DFT results

Task: estimate the LAK on r²SCAN geometries result for ZnO:La (P63mc, [La] = 1.2×10²¹ cm⁻³, 2.78% of Zn sites) (without spin-orbit coupling, periodic arrangement of neutral dopant atoms, undoped bulk r2SCAN cell dimensions) (remark: the same calculation in HSE06 missed its lab check).
Answer: rise of the absorption edge (undoped host with as many electrons in rigid bands) 1.319 eV, optical effective mass (undoped host with as many electrons in rigid bands) 0.469 m_e and unscreened plasma energy (undoped host with as many electrons in rigid bands) 1.86 eV

Q: What does HSE06 + transition-state theory with a kT/h prefactor give for a Si dangling bond with three Si back-bonds in the near-interface region of Si(001) covered by Si2N2O (1.0 Å into the Si from interface 2, total charge +1, reaction: Si-H → bare Si + H in a nearby bond) (remark: one path at one site in one model; the products have a lower arrangement; this method missed its lab check)?
A: The log10 of the zero-point-corrected reverse rate per second (at 125 °C) is 8.0 and the log10 of the zero-point-corrected reverse rate per second (at 400 °C) is 10.3.

Task: estimate the HSE06 on r²SCAN+rVV10 geometries result for an (110)-oriented 180° domain boundary in polar orthorhombic Hf0.5Zr0.5O2, space group Pca2_1 (with the tetragonal pattern kept and the polar layers in register, cations ordered in planes that alternate along a) (remark: not checked against measurements).
Answer: calculated band gap (of a single domain, on the supercell's k-mesh) 5.8 eV, calculated band gap (with the walls, on the supercell's k-mesh) 5.7 eV, valence band edge relative to a single domain's 0.05 eV and conduction band edge relative to a single domain's 0.02 eV

Task: estimate the HSE06 result for a carbon-site vacancy paired with titanium at the silicon position in 4H-SiC (4H polytype, charge +1, spin 1/2, on the hexagonal site of C and the quasi-cubic site of Si, about Cs symmetry, nucleus: Si with 4 C at 1.88 to 1.93 Å, 4.79 Å from the atom with the most spin).
Answer: net spin on the atom (in its Voronoi cell) 0.018 electrons, net s spin on the atom (in its PAW sphere) 0.002 electrons, net p spin on the atom (in its PAW sphere) 0.008 electrons and net d spin on the atom (in its PAW sphere) 0.003 electrons